Crystal; System; Method; Remark; Isotropic ¹¹⁹Sn hyperfine coupling a [MHz]; Axial ¹¹⁹Sn hyperfine coupling b (A∥ = a + 2b) [MHz]
tetragonal rutile SnO2; Zn_Sn–Sb_Sn pair, charge 0, spin 1/2, about Cs symmetry, nucleus: Sn with 6 O at 2.02 to 2.10 Å, 4.8 Å from the atom with the most spin, mean of 2 alike; r²SCAN on HSE06 geometries; the isotropic part lacks core polarization; 28.6; -0.66